* Zr4Ag (I4/mmm), (001) surface, 10.6 Å film: MS-PBEl workfunction 3.8 eV
* TaW3S5Se3 (P1, no. 1): r2SCAN+D3(BJ) electronic density of states near the Fermi level (within about 0.4 eV) 0.242 states/eV per atom
* Ag2Cu3 (R-3m, no. 166): PET-OMat-S (machine-learned potential) incompressibility 114 GPa
* Pt5S2Se3Te5 (P3m1, no. 156), bismuth on the tellurium site (site 4 of 5), on 1 of 15 sublattice sites: HSE06+D3(BJ) energy of substitution 0.0 eV
* Ti4Ga3 (Cmmm): r2SCAN meta-GGA V/N 16 Å³/atom
* AgInGeSe4 (I-4, no. 82), neutral indium vacancy defect, pure-element reservoirs, 35-atom supercell: SevenNet-0 (machine-learned potential) (remark: doubtful) E_f 2.4 eV
* Ca4Ir (Pm-3m, no. 221), iron on the iridium site, on 1 of 8 sublattice sites: GGA-PBEsol (remark: doubtful) energy of substitution 2.2 eV
* Fe5Co (P-1, no. 2): r2SCAN meta-GGA electronic density of states near the Fermi level (within about 0.4 eV) 0.540 states/eV per atom, spin polarisation in the vicinity of the Fermi level -49.97 %, Hill-averaged shear modulus G_H 87.91 GPa, Young's modulus (Voigt–Reuss–Hill average) 227.9 GPa, maximum site-projected spin moment 2.840 μ_B, ν_VRH 0.296
* calcium metavanadate (001) (C2/c, no. 15), film 5.6 angstroms in thickness: MS-PBEl conduction band minimum below the vacuum level 5.1 eV
* IrPdCo2Si2 (P4mm, no. 99): HSE12 (remark: doubtful: it relaxed to a cell whose proportions differ from the given one's by over 8%) electronic density of states near the Fermi level (within about 0.4 eV) 0.180 states/eV per atom, spin polarisation in the vicinity of the Fermi level 2.80 %, maximum site-projected spin moment 1.765 μ_B
* BaCo2Ge2 (I4/mmm): PBEsol+DMFT maximum long-time d-shell magnetic moment in the paramagnetic phase 0.119 μ_B, maximum instantaneous local moment of a d shell 1.398 μ_B, quasiparticle mass enhancement 1/Z 1.263
* MnBiS2Br (C2/m): r2SCAN meta-GGA (remark: not the ground state) calculated E_gap 1.4 eV